Computed values

[transition-state theory on ωB97M-V//r2SCAN+rVV10] amorphous WO3 with 4.1 OH per nm² (a model of tungsten's native oxide), reaction pyridine → C5H4N* + H* (by C-H scission), 1.46 nm² cell, gas at 10 Pa (remark: r2SCAN+rVV10 missed its lab check on sticking probabilities; a lower path may exist; one patch of a glass that a learned potential made; with estimated vibrations): log10 of the rate constant of the reaction from the adsorbed state in s⁻¹ (250 °C) = -14.7
[transition-state theory on optB88-vdW//r2SCAN+rVV10] clean Ru(0001) surface, reaction HfCp(NMe2)3 → Hf(C5H5)(NMe2)2* + NMe2* (HfCp(NMe2)3 = (cyclopentadienyl)tris(dimethylamido)hafnium) at a full inhibitor layer of pyridine (bound by pyridine → pyridine*; 2.5 per nm²), surface cell area 1.57 nm², p = 10 Pa (remark: not checked against measurements; the inhibitors move aside, over an unknown barrier; with estimated vibrations): log10 of the rate constant of the reaction from the adsorbed state in s⁻¹ (250 °C) = -5.7
[transition-state theory on optB88-vdW//r2SCAN+rVV10] amorphous Ta2O5 with 4.7 OH per nm², reaction O-[C5H13O2Si]* + Ru(EtCp)2 → O-Ru(EtCp)* + [C5H13O2Si]EtCp (Ru(EtCp)2 = bis(ethylcyclopentadienyl)ruthenium) at a full inhibitor layer of trimethoxy(propyl)silane (bound by Si(nPr)(OMe)3 + H* → SiC5H13O2* + CH4O; 1.6 per nm²), less one molecule per cell,, 1.27 nm² cell, gas at 10 Pa (remark: not checked against measurements; from a constrained structure, not a true saddle; one patch of a glass that a learned potential made; the slab has a lower form; with estimated vibrations): log10 of the rate constant of the reaction from the adsorbed state in s⁻¹ (250 °C) = -39.2
[transition-state theory on HSE06-D3(BJ)//r2SCAN+rVV10] amorphous SiO2 with 4.1 OH per 100 Å² of surface, reaction O-H* + HfCp(NMe2)3 → O-Hf(C5H5)(NMe2)2* + HNMe2 (HfCp(NMe2)3 = (cyclopentadienyl)tris(dimethylamido)hafnium) at a full inhibitor layer of butylphosphonic acid (bound by BuPO3H2 + OH* → PC4H10O3* + H2O; 3.4 per nm²), surface cell area 1.45 nm², p = 10 Pa (remark: not checked against measurements; from a constrained structure, not a true saddle; one patch of a glass that a learned potential made; the slab has a lower form; the true top may be higher; with estimated vibrations): log10 of the rate constant of the reaction from the adsorbed state in s⁻¹ (250 °C) = -15.9
[transition-state theory on rev-vdW-DF2//r2SCAN+rVV10] clean W(110) surface, reaction Ru(EtCp)(dmpd) → C14H19Ru* + H* (by C-H scission; Ru(EtCp)(dmpd) = (2,4-dimethylpentadienyl)(ethylcyclopentadienyl)ruthenium), surface cell area 1.13 nm², p = 10 Pa (remark: this method missed its lab check on sticking probabilities; crowded by its periodic images; from a constrained structure, not a true saddle; the adsorbed molecule has a nearly broken bond; with estimated vibrations): log10 of the rate constant of the reaction from the adsorbed state in s⁻¹ (250 °C) = -5.4
[transition-state theory on optB88-vdW//r2SCAN+rVV10] amorphous HfO2 with 6.7 OH per 100 Å² of surface, reaction O-[C3H9Si]* + MoO2Cl2 → O-MoOCl2(O[C3H9Si])* at a full inhibitor layer of (dimethylamino)trimethylsilane (bound by SiMe3(NMe2) + H* → SiC3H9* + C2H7N; 2.5 per nm²), less one molecule per cell,, surface cell area 1.19 nm², p = 10 Pa (remark: not checked against measurements; one patch of a glass that a learned potential made; with estimated vibrations): log10 of the rate constant of the reaction from the adsorbed state in s⁻¹ (400 °C) = -2.2
[transition-state theory on rev-vdW-DF2//r2SCAN+rVV10] hydroxylated m-ZrO2(-111) with 4.5 bridging OH/nm², reaction [C6H5N]H* + HfCl4 → [C6H5N]HfCl3* + HCl at a full inhibitor layer of aniline (bound by aniline + OH* → C6H6N* + H2O; 2.3 per nm²), surface cell area 1.33 nm², p = 10 Pa (remark: not checked against measurements; a higher saddle may lie on the way; from a constrained structure, not a true saddle; the true top may be higher; with estimated vibrations): log10 of the rate constant of the reaction from the adsorbed state in s⁻¹ (250 °C) = 3.0
[transition-state theory on optB88-vdW//r2SCAN+rVV10] amorphous TiO2 with 4.1 OH per 100 Å² of surface, reaction Ru(tmm)(CO)3 → Ru(tmm)(CO)2* + CO (Ru(tmm)(CO)3 = tricarbonyl(trimethylenemethane)ruthenium) at a full inhibitor layer of 3-hexyne (bound by hexyne + H* → C6H11*; 2.7 per nm²), less one molecule per cell,, surface cell area 1.46 nm², p = 10 Pa (remark: not checked against measurements; an unconfirmed saddle; one patch of a glass that a learned potential made; with estimated vibrations): log10 of the rate constant of the reaction from the adsorbed state in s⁻¹ (250 °C) = -2.3
[transition-state theory on HSE06-D3(BJ)//r2SCAN+rVV10] amorphous Si2N2O functionalized with NH2 at 1.7/nm², OH at 3.4/nm² and NH at 3.4/nm², reaction N-H* + SiCl4 → N-SiCl3* + HCl, surface cell area 1.18 nm², p = 10 Pa (remark: r2SCAN+rVV10 missed its lab check on sticking probabilities; its edge-sharing tetrahedra may be unusually reactive; one patch of a glass that a learned potential made; the slab has a lower form): log10 of the rate constant of the reaction from the adsorbed state in s⁻¹ (250 °C) = 6.0
[transition-state theory on HSE06-D3(BJ)//r2SCAN+rVV10] amorphous Al2O3 with 7.2 OH per 100 Å² of surface, reaction O-H* + MoO2Cl2 → O-MoO2Cl* + HCl at a full inhibitor layer of 1,2-ethanedithiol (bound by ethanedithiol + OH* → C2H5S2* + H2O; 2.7 per nm²), less one molecule per cell,, surface cell area 1.11 nm², p = 10 Pa (remark: not checked against measurements; one patch of a glass that a learned potential made; the slab has a lower form; with estimated vibrations): log10 of the rate constant of the reaction from the adsorbed state in s⁻¹ (400 °C) = 4.8
[transition-state theory on ωB97M-V//r2SCAN+rVV10] amorphous Si3N4 with surface densities of 4.3 NH2 and 4.3 NH per nm², reaction [C2H3O2]* + Hf(OtBu)4 → OtBu* + [C2H3O2]Hf(OtBu)3 (Hf(OtBu)4 = tetrakis(tert-butoxo)hafnium) at a full inhibitor layer of acetic acid (bound by AcOH + NH2* → C2H3O2* + NH3; 4.3 per nm²), surface cell area 1.16 nm², p = 10 Pa (remark: not checked against measurements; a higher saddle may lie on the way; crowded by its periodic images; from a constrained structure, not a true saddle; its edge-sharing tetrahedra may be unusually reactive; one patch of a glass that a learned potential made; the slab has a lower form; with estimated vibrations): log10 of the rate constant of the reaction from the adsorbed state in s⁻¹ (250 °C) = -14.8
[transition-state theory on rev-vdW-DF2//r2SCAN+rVV10] Cu(100), with half a layer of Cl in fourfold hollows (c(2×2)), reaction H2 → H* + H* (on the surface's metal atoms), surface cell area 1.01 nm², p = 10 Pa (remark: r2SCAN+rVV10 missed its lab check on barriers; with estimated vibrations): log10 of the rate constant of the reaction from the adsorbed state in s⁻¹ (250 °C) = -6.1
[transition-state theory on optB88-vdW//r2SCAN+rVV10] clean C54-TiSi2(001) surface, reaction Ru(cymene)(chd) → Ru(cymene)* + chd* (with further changes of bonds; Ru(cymene)(chd) = (1,3-cyclohexadiene)(p-cymene)ruthenium), surface cell area 1.57 nm², p = 10 Pa (remark: r2SCAN+rVV10 missed its lab check on sticking probabilities; a higher saddle may lie on the way; the adsorbed molecule has a nearly broken bond; the slab has a lower form; with estimated vibrations): log10 of the rate constant of the reaction from the adsorbed state in s⁻¹ (250 °C) = 9.2
[transition-state theory on rev-vdW-DF2//r2SCAN+rVV10] bare Mo(110), reaction Hhfac → hfac* + H* (by O-H scission; Hhfac = hexafluoroacetylacetone (enol)), 1.12 nm² cell, gas at 10 Pa (remark: this method missed its lab check on sticking probabilities; a lower path may exist; with estimated vibrations): log10 of the rate constant of the reaction from the adsorbed state in s⁻¹ (250 °C) = 6.6
[transition-state theory on ωB97M-V//r2SCAN+rVV10] Si(110), with one H on each top Si atom, reaction Si-H* + SiCl4 → Si-SiCl3* + HCl, 1.25 nm² cell, gas at 10 Pa (remark: r2SCAN+rVV10 missed its lab check on sticking probabilities; with estimated vibrations): log10 of the rate constant of the reaction from the adsorbed state in s⁻¹ (250 °C) = -17.7
[transition-state theory on optB88-vdW//r2SCAN+rVV10] bare (100) face of TiN, reaction Ru(EtCp)(dmpd) → Ru(EtCp)* + dmpd* (Ru(EtCp)(dmpd) = (2,4-dimethylpentadienyl)(ethylcyclopentadienyl)ruthenium) at a full inhibitor layer of butanethiol (bound by BuSH → C4H9S* + ½ H2; 5.6 per nm²), less one molecule per cell,, surface cell area 1.78 nm², p = 10 Pa (remark: not checked against measurements; from a constrained structure, not a true saddle; its electronic state is in doubt; the inhibitors move aside, over an unknown barrier; the reference layer relaxed to a lower form; with estimated vibrations): log10 of the rate constant of the reaction from the adsorbed state in s⁻¹ (250 °C) = -68.6